DFT results

Formula & Space group & Method & Result \\
\hline
K$_{3}$FeCl$_{5}$ & I422 & HSE06 & theoretical smallest valence-to-conduction band separation at the same k-point 3.67 eV \\
Nb$_{2}$V$_{3}$As$_{2}$ & C2/m & r²SCAN & per-atom electron population of the occupied Nb(4d) states 4.4; DOS-weighted average of E − E$_{F}$ over occupied Nb 4d states -2.43 eV; per-atom electron population of the occupied V(3d) states 4.0; DOS-weighted average of E − E$_{F}$ over occupied V 3d states -1.90 eV; per-atom electron population of the occupied As(4s) states 1.5; DOS-weighted average of E − E$_{F}$ over occupied As 4s states -12.67 eV \\
Ba$_{6}$PdAgAu$_{2}$ & R3 & r²SCAN & per-atom electron population of the occupied Ba(5p) states 6.0; DOS-weighted average of E − E$_{F}$ over occupied Ba 5p states -14.45 eV; per-atom electron population of the occupied Pd(4d) states 9.7; DOS-weighted average of E − E$_{F}$ over occupied Pd 4d states -2.88 eV; per-atom electron population of the occupied Ag(4d) states 9.9; DOS-weighted average of E − E$_{F}$ over occupied Ag 4d states -5.06 eV \\
RbMgPuBr$_{6}$ & P$\bar{3}$1c & r2SCAN+rVV10 & m$_{e}$* (DOS) 11 m_0; effective density of states in the conduction band at 300 K 8.8e+20 cm^-3; energy difference from the first conduction band to the next with the same spin 0.00 eV; absolute energy difference between the majority- and minority-spin conduction band edges 1.69 eV; DOS effective mass m*$_{DOS}$ (holes) 22 m_0; valence band effective density of states N$_{v}$ at 300 K 2.6e+21 cm^-3 \\